DFT results

α-cristobalite SiO2(101) surface with 4.9 single silanols/nm², etch step (*O)3SiF + HF(g) + H2O(g) → (*O)2SiF2 + *OH + H2O(g) (HF breaking the Si-O back bond, with H2O as the proton's relay; biaxially strained by -2%), A_cell = 1.57 nm² / RPBE//r2SCAN+rVV10 (remark: not checked against measurements; a better way to the gas may need less) / desorption energy of the gaseous product 0.34 eV
MgCl2 (10-14), ligand transfer Cl* + SiI(CH3)3 → I* + SiCl(CH3)3, which hands I to a top Mg atom (originally bonded to 5 Cl), 1.56 nm² slab cell / HSE06-D3(BJ)//r2SCAN+rVV10 (remark: not checked against measurements; includes a rearrangement after desorption) / desorption energy of the gaseous product 0.09 eV